Simulation summary

* orthorhombic PtLa [Cmcm], (100) slab, film thickness 3.9 Å: DFT (r2SCAN) (remark: doubtful: the k-mesh, or the interpolation on it, may be too coarse) density of states within about 0.2 eV of the Fermi level 0.596 states/eV per atom
* hexagonal In2ZnMg6 [P-62m], (10-10) slab, film thickness 7.0 Å: hybrid DFT (HSE06) (remark: doubtful: it includes the strain energy of another functional's geometry) surface energy 0.65 J/m2
* TaMo4S10 [Cm], neutral S vacancy (site 7 of 10), 30-atom cell: rVV10 density of states within about 0.4 eV of the Fermi level 0.247 states/eV per atom
* CaZrIr2 [P4/mmm], (110) surface, 9.1 Å film: DFT (r2SCAN) (remark: doubtful) density of states within about 0.2 eV of the Fermi level 0.773 states/eV per atom
* orthorhombic In3NP2 [Cmc2_1], (110) slab, film thickness 11.5 Å: HISS calculated smallest direct gap 1.902 eV
* trigonal Pt2Si [P31m], lead-on-platinum substitution (Pb_Pt) (11-fold site), substitution level 1/18: mBEEF density of states within about 0.4 eV of the Fermi level 0.204 states/eV per atom
* monoclinic Ga2In5P4As3 [Cm]: DFT-PBEsol calculated gap between filled and empty levels 0.000 eV
* orthorhombic Bi2NiO6 [Pnnm], neutral missing oxygen atom (V_O) (site 1 of 2), calculated in a cell of 36 atoms: DFT (r2SCAN) largest shift of a host atom 0.373 Å